| compound | case | functional | remark | isotropic HFCC of ⁶⁷Zn [MHz] | principal ⁶⁷Zn HFCC (smallest in magnitude) [MHz] | principal ⁶⁷Zn HFCC (middle in magnitude) [MHz] | largest-magnitude principal value of the ⁶⁷Zn hyperfine tensor [MHz] |
|---|---|---|---|---|---|---|---|
| amorphous InGaZnO₄ | Zn atom (neighbours O at 1.92 and 2.00 Å; nearest metal Zn at 2.74 Å; 1.84 Å from the defect) with the most spin in its sphere at an O vacancy (charge +1; the missing O was bonded to 1 Ga and 2 Zn; nearest metals Zn at 1.8 Å, Zn at 2.6 Å, Ga at 3.5 Å, Zn at 3.6 Å and Zn at 3.6 Å) | HSE06 on r²SCAN geometries | not checked against measurements; a learned potential made the glass; it may ionize in a larger cell; the isotropic part lacks core polarization; this form is never the stable one in HSE06 | 755 | 745 | 746 | 774 |
| amorphous Ga-Zn oxide (Ga:Zn = 1:5) | Zn atom (neighbours O at 1.91 and 1.91 Å; nearest metal Zn at 2.61 Å; 2.23 Å from the defect) with the most spin in its sphere at an O vacancy holding one H (charge 0; as H on metal; the missing O was bonded to 4 Zn; nearest metals Zn at 1.7 Å, Zn at 2.1 Å, Zn at 2.2 Å, Zn at 2.7 Å and Ga at 3.2 Å) | HSE06 on r²SCAN geometries | not checked against measurements; a learned potential made the glass; it may ionize in a larger cell; the isotropic part lacks core polarization; this form is never the stable one in HSE06 | 561 | 551 | 554 | 578 |